* CaYTe2 (P6_3/mmc): r²SCAN+rVV10 first-step mass loss due to Te release 11.1 %
* RuSi2O6 (P2_1): r2SCAN maximum local magnetic moment 1.05 μB, saturation magnetisation μ_0M_s 0.00 T, energy of the lowest non-ferromagnetic order relative to the ferromagnetic state -54.3 meV per magnetic atom